{"compound": "Ge7S3Se4", "space_group": "#8", "method": "HSE", "calculated largest E_g near the Fermi energy [eV]": 0.424, "calculated energy gap between occupied and unoccupied states [eV]": 0.424}